First-principles data

A Ga atom (neighbours O at 1.81, 1.87, 1.88 and 1.89 Å; nearest metal Ga at 2.95 Å; 4.23 Å from the defect) at an O vacancy holding one H (charge 0; as H on metal; the missing O was bonded to 3 Ga; nearest metals Ga at 1.8 Å, Ga at 2.1 Å, Ga at 2.1 Å, In at 3.2 Å and Ga at 3.4 Å) in a-In-Ga-O (cation ratio In:Ga = 1:5) was studied in LAK on r2SCAN geometries (remark: a learned potential made the glass; it may ionize in a larger cell; this form is never the stable one in HSE06), where its atomic s spin population ρs in the PAW sphere equals 0.004 electrons, its p spin population ρp inside the atom's PAW sphere equals 0.003 electrons and its net spin of d character in the atom's projector augmented-wave sphere equals 0.000 electrons.
single hydrogen atom at an oxygen vacancy site in amorphous Ga-Sn-Zn oxide, cation ratio Ga:Sn:Zn = 1:2:4 (mean over sites) was studied in HSE06 (relaxed in HSE06) (remark: a learned potential made the glass; not checked against measurements; the RPA puts such levels lower in energy; some of its traps are shallow in r2SCAN, and may ionise in a larger cell; at some sites another trap is over 1 eV lower), where its transition level ε(+1/-1) measured down from the CBM equals -0.29 eV and its EC − ε(+1/-1) after any downhill hop in each charge state equals -0.45 eV.
K_Ga in corundum-type Ga2O3 was studied in DD-RSH-CAM, where its PL FWHM (300 K, electron capture, initial charge -1) equals 0.82 eV.
Within PBEsol, the band of the Si-Cl stretch of Cl bonded to Si (one mode per cell) at the reacting site before the step Cl* + H* → HCl(g) (at neighbouring atoms of two dimers in one row (Si-Cl and Si-H)) on otherwise clean Si0.75Ge0.25(001)-2×1 (2.4 nm² cell) (remark: not checked against measurements) is found to have an absolute IR intensity A per cell (E-field perpendicular to the surface) of 24 km/mol.
interstitial hydrogen near the interface between SiO2 and Ge(001) (4.2 Å into the Ge from interface 2, bonded to 2 Ge at charge +1, bonded to 1 Ge at charge -1) was studied in TASK (remark: one site in one model; its depth differs with its charge; the same calculation in HSE06 missed its lab check), where its +1/0 trap level above the germanium valence band edge equals 0.28 eV and its 0/-1 trap level above the germanium valence band edge equals 0.31 eV.
a dangling bond on an As atom back-bonded to one As, one Ga and one In, near the interface between Al2O3 and In0.5Ga0.5As(001) terminated by As (1.4 Å into the In0.5Ga0.5As from interface 2, the lower As-terminated (001) face of In0.5Ga0.5As against Al2O3, total charge 0, reaction: As-H + H′2 → As-H′ + HH′) was studied in HISS (remark: one path at one site in one model; an end point may not be fully relaxed; the path dips below its start; not checked against measurements), where its EIS − [E(neutral passivated site) + E(H2, gas)] equals 0.16 eV.
Pt_i in rutile SnO2 (in the lowest form on its migration path) was studied in HSE06 (remark: not checked against measurements), where its relaxation volume in charge state +2 with the Fermi level at the valence band maximum equals 15.0 Å^3 and its relaxation volume (charge state +2, electron reservoir at the CBM) equals 32.7 Å^3.
A Sr_Hf-Si_Hf pair in ordered Hf0.5Zr0.5O2 (Pc) (polar orthorhombic phase, Hf and Zr in alternate (001) planes, charge -1, spin 1/2, about C1 symmetry, nucleus: Si with 4 O at 1.66 to 1.68 Å, part of the defect, 3.02 Å from the atom with the most spin) was studied in PBEsol on HSE06 geometries (remark: this charge is never the stable one), where its site spin magnetisation (Voronoi-cell integration) equals 0.000 electrons.
the aqueous cleavage of the Ge-O bond of Ge(OH)3-OSiH3 (a cluster model of SiGe's oxide) by H3PO4 (6 further explicit waters, etchant at 1 mol/L, an alternative to the lowest path found, associative path) was studied in PBE0-D3(BJ)/SMD//B3LYP-D4 (remark: this method missed its lab check), where its largest free energy barrier at 25 °C measured from the reactants or any preceding minimum equals 49.7 kJ/mol.
Within harmonic transition-state theory on optB88-vdW//rev-vdW-DF2, the dissociation of adsorbed Ni(CH2CHCH2)2 into adsorbed Ni(CH2CHCH2)(CH2CHCH) and H on N(CH3)2-precovered Ni/Si-terminated NiSi(111) (2.6 N(CH3)2/nm²) (1.16 nm² cell) (remark: the same calculation in rev-vdW-DF2 missed its lab check on clean surfaces' barriers; the layer rearranges into a higher form than its reference, and a lower one may exist; may be too fast, as any rise to the separated fragments isn't counted) is found to have a log10 k_fwd (s⁻¹) at 200 °C of 5.0, a log10 k_fwd (s⁻¹) at 300 °C of 6.2 and a log10 k_fwd (s⁻¹) at 400 °C of 7.1.
F_i in a-In-Ga-Zn-O (In:Ga:Zn = 4:1:1) (at a site where it rests at charge -1 as a fluoride ion, with F bonded to In at 2.15 Å, In at 2.16 Å, Zn at 2.48 Å, Fermi level at the conduction band minimum, against ½F2) was studied in HISS (remark: a learned potential made the glass; not checked against measurements; one site in one model; includes a lasting rearrangement of the glass), where its E_f (q = -1) equals -3.94 eV.
A vacancy of Te next to a vacancy of Te in zinc-blende CdTe (F-43m) (charge 0, atom: Te with 4 Cd at 2.81 to 2.99 Å, 4.5 Å from the defect) was studied in r2SCAN, where its ground-state Bader charge of Te equals -0.61 e and its change in Te Bader charge relative to the perfect crystal equals -0.01 e.
the reaction 1/2 [RhCl(PF3)2]2(g) + 1/2 Zn(C2H5)2(g) → Rh(s) + 1/2 ZnCl2(g) + 2 PF3(g) + 1/2 C2H4(g) + 1/2 C2H6(g) was studied in ωB97M(2) with measured sublimation enthalpies (remark: the same calculation in ωB97M-V missed its lab check), where its reaction enthalpy ΔH at T = 298 K equals 0.40 eV.
A Mg_Ga-Be_Ga pair in gallium nitride GaN (net spin 0 μB at charge 0 and 1 μB at charge -1) was studied in DD-r2SCAN (remark: one charge is never the lowest (negative U); the spin is unsure), where its transition level ε(0/-1) measured from the VBM equals 0.29 eV and its transition level ε(0/-1) measured down from the CBM equals 3.40 eV.
Within HSE06, interstitial hydrogen near the interface between HfSiO4 and Si(001) (0.1 Å into the Si from interface 1, the upper (001) face of Si against HfSiO4, bonded to 1 O at charge +1, bonded to 1 Si at charge -1) (remark: one site in one model; a metastable level; its rebonding leaves an atom further out short of a bond; its depth differs with its charge; this method missed its lab check; includes rebonding) is found to have a defect level for the vertical transition from charge 0 to -1, measured from the silicon valence band edge of 0.78 eV, a relaxation energy after the vertical transition from charge 0 to -1 of 0.63 eV and a mass-weighted displacement ΔQ between charge states 0 and -1 of 6.6 amu^½ Å.
The etch step *AlF2 + *N + HF(g) + H2O(g) → *AlF2-F + *N-H + H2O(g) (HF splitting its H-F bond over AlF2 and N, with H2O as the proton's relay) on AlN(0001) with 3/4 ML F, relative to top-layer Al (1.00 nm² cell) was studied in r2SCAN+rVV10 (remark: other bonds change too; the polar slab has an unscreened field; the product isn't quite the equation's), where its zero-point energy correction to the reaction energy from separated reactants to separated products equals 0.14 eV.
Within optB86b-vdW on r2SCAN geometries, vacancy-assisted copper migration in zirconium silicide ZrSi2 (Cmcm) (on Zr's site, paired with a vacancy of Zr, axes c < a < b, rich limits set by the pure elements or spontaneous vacancies, ignoring other compounds) (remark: the same calculation in r2SCAN missed its lab check; diffusion in real samples may be far faster) is found to have an activation energy for diffusion including vacancy formation in the zirconium-rich limit of 6.68 eV and an activation energy for diffusion including vacancy formation in the silicon-rich limit of 4.67 eV.
Within ωB97M-V//ωB97X-D3(BJ), the gas-phase dissociation YH(NMe2)2 → YH(NMe2) + NMe2 (remark: not checked against measurements) is found to have an energy required to break the bond at T = 0 K of 3.73 eV.
Within HISS, H at an interstitial site in amorphous In-Si oxide (In:Si = 5:1 at. ratio) (155-atom sample no. 3, Fermi level at the conduction band minimum, against ½H2) (remark: a learned potential made the glass; not checked against measurements; includes a lasting rearrangement of the glass) is found to have a formation energy E_f at the most favorable site for OH with two neighboring trapped electrons at charge -1 of -0.64 eV.
The removal of one surface atom as NbO(g) on initially bare NbN(100) with 2.6 N per 100 Å² replaced by O (0.78 nm² cell) was studied in r2SCAN+rVV10 (remark: not checked against measurements; a rebuilt layer, which a real surface needn't reach; an upper bound), where its energy cost of removal at the easiest site found, with any ligands abstracted from the surface equals 7.00 eV.
GaAlAs2:Te (P-4m2, [Te] = 6.8×10²⁰ cm⁻³, 3.12% of As sites) (ordered alloy, periodic array of neutral dopants, at the undoped r2SCAN lattice, no spin-orbit coupling) was studied in TASK on r2SCAN geometries (remark: not checked against measurements), where its free electrons per dopant equals 1.
Within PBEsol, Sb randomly substituted for Ir in Ir (Fm-3m) (2.9 per 100 lattice sites) is found to have a ρ of 22.2 g/cm^3 and a volume change relative to the perfect crystal with the same number of lattice sites (uncertainty at least 0.5 percentage points) of 1.1 %.
Within r2SCAN, WC (P-6m2) (WC-type structure, under a constant hydrostatic pressure of 4 GPa, in tension along [2-1-10], other stresses relaxed, stress and strain counted from the hydrostatic state) is found to have a volume change at 1% tensile strain of 0.6 %, a volume change at 2.5% tensile strain of 1.4 %, a volume change at 5% tensile strain of 2.7 %, a volume change at 7.5% tensile strain of 4.1 %, a volume change at 10% tensile strain of 5.5 % and a volume change at 12.5% tensile strain of 6.7 %.
Within r2SCAN, a N_O-N_O pair in o-HfO2 (Pca2_1) (charge +4, at a 4-fold site of O, C1 symmetry, atom: one of the defect's two N, with 1 N and 3 Hf as neighbours) is found to have an Einstein frequency along the stiffest axis (all other atoms fixed) of 1542 cm^-1, an Einstein wavenumber along the intermediate principal axis (all other atoms fixed) of 534 cm^-1 and an Einstein wavenumber along the softest principal axis (all other atoms fixed) of 250 cm^-1.